First-principles data

We ran phonons alone in r2SCAN, at 300 K on CoAl4Ge (space group I4/mcm) (spin-orbit: if heavy) and found that its phonon-limited resistivity at 300 K in r2SCAN, with any correction for spin-orbit coupling is 32.06 μΩ cm and its mean free path of electrons at 300 K in r2SCAN, with any correction for spin-orbit coupling is 5.2 nm.
We ran phonons alone in r2SCAN, at 300 K on CuNiMg₂GeP (space group Pmm2) (spin-orbit: if heavy) and found that its phonon-limited resistivity at 300 K in r2SCAN, with any correction for spin-orbit coupling is 18.07 μΩ cm and its mean free path of electrons at 300 K in r2SCAN, with any correction for spin-orbit coupling is 8.2 nm.
When LaZnSi (space group P-6m2) (spin-orbit: if heavy) is calculated with phonons alone in r2SCAN, at 300 K, the phonon-limited resistivity at 300 K in r2SCAN, with any correction for spin-orbit coupling is 62.24 μΩ cm and the mean free path of electrons at 300 K is 3.4 nm.
We ran phonons alone in r2SCAN, at 300 K on Cu₂YCa₂Si₂S (space group R3̄m) (spin-orbit: if heavy) and found that its phonon-limited resistivity at 300 K in r2SCAN, with any correction for spin-orbit coupling is 20.20 μΩ cm and its mean free path of electrons at 300 K in r2SCAN, with any correction for spin-orbit coupling is 18.9 nm.
We ran phonons alone in r2SCAN, at 300 K on Zr2BS (space group P63/mmc) (spin-orbit: if heavy) and found that its phonon-limited resistivity at 300 K in r2SCAN, with any correction for spin-orbit coupling is 27.68 μΩ cm and its mean free path of electrons at 300 K in r2SCAN, with any correction for spin-orbit coupling is 5.9 nm.
When Lu₄SiSe₃ (space group I4/mmm) (spin-orbit: if heavy) is calculated with the Boltzmann equation for a metal (on r2SCAN's electron-phonon coupling, with PBEsol's spin-orbit correction), the phonon-limited resistivity at 300 K in r2SCAN, with any correction for spin-orbit coupling is 21.17 μΩ cm, the phonon-limited resistivity at 300 K along the best direction in r2SCAN, with any correction for spin-orbit coupling is 18.70 μΩ cm, the ratio of the highest to the lowest resistivity by direction in r2SCAN, with any correction for spin-orbit coupling is 1.54, the mean free path of electrons at 300 K in r2SCAN, with any correction for spin-orbit coupling is 8.9 nm, the Drude lifetime of the electrons at 300 K is 10.9 fs and the resistivity at 300 K of a square wire 8 nm wide in r2SCAN, with any correction for spin-orbit coupling is 31.4 μΩ cm.
When B2 OsTi (spin-orbit: if heavy) is calculated with the Boltzmann equation for a metal (on r2SCAN's electron-phonon coupling, with PBEsol's spin-orbit correction), the phonon-limited resistivity at 300 K in r2SCAN, with any correction for spin-orbit coupling is 5.17 μΩ cm, the phonon-limited resistivity at 300 K along the best direction in r2SCAN, with any correction for spin-orbit coupling is 5.17 μΩ cm, the ratio of the highest to the lowest resistivity by direction in r2SCAN, with any correction for spin-orbit coupling is 1.00, the mean free path of electrons at 300 K in r2SCAN, with any correction for spin-orbit coupling is 54.1 nm, the Drude lifetime of the electrons at 300 K is 62.6 fs and the resistivity at 300 K of a square wire 8 nm wide in r2SCAN, with any correction for spin-orbit coupling is 36.6 μΩ cm.
When ZrScGeTe (space group R3m) (spin-orbit: if heavy) is calculated with the Boltzmann equation for a metal (on r2SCAN's electron-phonon coupling, with PBEsol's spin-orbit correction), the phonon-limited resistivity at 300 K in r2SCAN, with any correction for spin-orbit coupling is 32.37 μΩ cm, the phonon-limited resistivity at 300 K along the best direction in r2SCAN, with any correction for spin-orbit coupling is 24.97 μΩ cm, the ratio of the highest to the lowest resistivity by direction in r2SCAN, with any correction for spin-orbit coupling is 3.18, the mean free path of electrons at 300 K in r2SCAN, with any correction for spin-orbit coupling is 5.7 nm, the Drude lifetime of the electrons at 300 K in r2SCAN, with any correction for spin-orbit coupling is 10.3 fs and the resistivity at 300 K of a square wire 8 nm wide in r2SCAN, with any correction for spin-orbit coupling is 39.8 μΩ cm.
We ran the Boltzmann equation for a metal (on r2SCAN's electron-phonon coupling, with PBEsol's spin-orbit correction) on Ag₅Pt₂H₄ (space group Cmmm) (spin-orbit: if heavy) and found that its phonon-limited resistivity at 300 K in r2SCAN, with any correction for spin-orbit coupling is 5.53 μΩ cm, its phonon-limited resistivity at 300 K along the best direction is 3.73 μΩ cm, its ratio of the highest to the lowest resistivity by direction is 18.18, its mean free path of electrons at 300 K in r2SCAN, with any correction for spin-orbit coupling is 31.1 nm, its Drude lifetime of the electrons at 300 K in r2SCAN, with any correction for spin-orbit coupling is 27.8 fs and its resistivity at 300 K of a square wire 8 nm wide in r2SCAN, with any correction for spin-orbit coupling is 17.1 μΩ cm.
We ran phonons alone in r2SCAN, at 300 K on Al₂V₂C (space group R3̄m) (spin-orbit: if heavy) and found that its phonon-limited resistivity at 300 K in r2SCAN, with any correction for spin-orbit coupling is 23.85 μΩ cm and its mean free path of electrons at 300 K in r2SCAN, with any correction for spin-orbit coupling is 8.2 nm.
When CuRhMg₄ (space group P6₂22) (spin-orbit: if heavy) is calculated with phonons alone in r2SCAN, at 300 K, the phonon-limited resistivity at 300 K in r2SCAN, with any correction for spin-orbit coupling is 20.56 μΩ cm and the mean free path of electrons at 300 K in r2SCAN, with any correction for spin-orbit coupling is 9.0 nm.
We ran phonons alone in r2SCAN, at 300 K on CaYH4 (space group P4/mmm) (spin-orbit: if heavy) and found that its phonon-limited resistivity at 300 K in r2SCAN, with any correction for spin-orbit coupling is 28.50 μΩ cm and its mean free path of electrons at 300 K in r2SCAN, with any correction for spin-orbit coupling is 6.8 nm.
We ran the Boltzmann equation for a metal (on r2SCAN's electron-phonon coupling, with PBEsol's spin-orbit correction) on TiHfN₂ (space group P6₃/mmc) (spin-orbit: if heavy) and found that its phonon-limited resistivity at 300 K in r2SCAN, with any correction for spin-orbit coupling is 46.16 μΩ cm, its phonon-limited resistivity at 300 K along the best direction in r2SCAN, with any correction for spin-orbit coupling is 26.57 μΩ cm, its ratio of the highest to the lowest resistivity by direction in r2SCAN, with any correction for spin-orbit coupling is 2.75, its mean free path of electrons at 300 K in r2SCAN, with any correction for spin-orbit coupling is 4.6 nm, its Drude lifetime of the electrons at 300 K in r2SCAN, with any correction for spin-orbit coupling is 9.5 fs and its resistivity at 300 K of a square wire 8 nm wide in r2SCAN, with any correction for spin-orbit coupling is 34.4 μΩ cm.
When Al₂CdMgAc (space group I4̄m2) (spin-orbit: if heavy) is calculated with the Boltzmann equation for a metal (on r2SCAN's electron-phonon coupling, with PBEsol's spin-orbit correction), the phonon-limited resistivity at 300 K in r2SCAN, with any correction for spin-orbit coupling is 16.34 μΩ cm, the phonon-limited resistivity at 300 K along the best direction in r2SCAN, with any correction for spin-orbit coupling is 13.95 μΩ cm, the ratio of the highest to the lowest resistivity by direction in r2SCAN, with any correction for spin-orbit coupling is 1.78, the mean free path of electrons at 300 K in r2SCAN, with any correction for spin-orbit coupling is 16.0 nm, the Drude lifetime of the electrons at 300 K is 19.5 fs and the resistivity at 300 K of a square wire 8 nm wide in r2SCAN, with any correction for spin-orbit coupling is 43.7 μΩ cm.
When TiScB₄ (space group Pmmm) (spin-orbit: if heavy) is calculated with phonons alone in r2SCAN, at 300 K, the phonon-limited resistivity at 300 K in r2SCAN, with any correction for spin-orbit coupling is 8.64 μΩ cm and the mean free path of electrons at 300 K in r2SCAN, with any correction for spin-orbit coupling is 16.7 nm.
We ran the Boltzmann equation for a metal (on r2SCAN's electron-phonon coupling, with PBEsol's spin-orbit correction) on tantalum monophosphide (TaP) (space group P6̄m2) (spin-orbit: if heavy) and found that its phonon-limited resistivity at 300 K in r2SCAN, with any correction for spin-orbit coupling is 29.28 μΩ cm, its phonon-limited resistivity at 300 K along the best direction in r2SCAN, with any correction for spin-orbit coupling is 17.90 μΩ cm, its ratio of the highest to the lowest resistivity by direction in r2SCAN, with any correction for spin-orbit coupling is 2.40, its mean free path of electrons at 300 K in r2SCAN, with any correction for spin-orbit coupling is 24.7 nm and its Drude lifetime of the electrons at 300 K in r2SCAN, with any correction for spin-orbit coupling is 57.0 fs.